monoclinic Ca₃Ga₂N₄ in C2/c, Ca vacancy, Wyck. 4e, frac. coords 0 0.1 0.25, defect's lowest-energy growth limit by r2SCAN with HSE06 band edges => formation energy with Fermi level in mid gap 1.52 eV
monoclinic Cu₂MgSiTe₃S in Cm, Mg vacancy, Δμ at the growth limit of lowest defect ΔH_f by r2SCAN+rVV10 with HSE06 band edges (remark: further charges may be stable) => formation energy with Fermi level in mid gap 0.10 eV
tetragonal ordered ZnSn₀.₅Si₀.₅P₂ in I4̄, Si vacancy, Δμ at the growth limit of lowest defect ΔH_f by r2SCAN with HSE06 band edges (remark: further charges may be stable) => formation energy with Fermi level in mid gap 1.59 eV
tetragonal ordered CuIn₀.₅Al₀.₅Te₂ in I4̄, H interstitial, Δμ at the growth limit of lowest defect ΔH_f by r2SCAN+rVV10 with HSE06 band edges => formation energy with Fermi level in mid gap 1.64 eV
orthorhombic Li₂Mg₂(SO₄)₃ in Pbcn, Li vacancy, Δμ at the growth limit of lowest defect ΔH_f by r2SCAN with HSE06 band edges (remark: further charges may be stable) => formation energy with Fermi level in mid gap -1.00 eV
rhombohedral Sr₆ScAl(BO₃)₆ in R3̄, Mg substituting for Al, Δμ at the growth limit of lowest defect ΔH_f by r2SCAN with HSE06 band edges (remark: further charges may be stable) => formation energy with Fermi level in mid gap -0.95 eV
triclinic Li₂C₆H₄O₈S₂·2H₂O in P1̄, Cl substituting for O, 2i site, fractional coordinates 0.11, 0.86, 0.65, in equilibrium with the competing phases the host would decompose into by r2SCAN+rVV10 with HSE06 band edges => formation energy with Fermi level in mid gap 2.40 eV
trigonal InSiTe₃ in P3̄1m, O substituting for Te, Δμ at the growth limit of lowest defect ΔH_f by r2SCAN+rVV10 with HSE06 band edges => formation energy with Fermi level in mid gap 2.36 eV
monoclinic V₂WO₈ in Cm, vanadium interstitial, Δμ at the growth limit of lowest defect ΔH_f by r2SCAN with HSE06 band edges (remark: further charges may be stable) => formation energy with Fermi level in mid gap -3.15 eV
monoclinic GeSi₂O₆ in C2/c, H interstitial, Δμ at the growth limit of lowest defect ΔH_f by r2SCAN with HSE06 band edges => formation energy with Fermi level in mid gap 1.06 eV
orthorhombic Ba₂GeS₄ in Pnma, Fe substituting for Ge, Δμ at the growth limit of lowest defect ΔH_f by r2SCAN+rVV10 with HSE06 band edges (remark: The perfect crystal gains by a distortion that a defect or a carrier set off in another calculation, so it is probably unstable at 0 K, and these numbers are for the undistorted form) => formation energy with Fermi level in mid gap 0.04 eV
monoclinic Cu₃In₂GaSe₆ in C2, H interstitial, Δμ at the growth limit of lowest defect ΔH_f by r2SCAN with HSE06 band edges (remark: further charges may be stable) => formation energy with Fermi level in mid gap 1.57 eV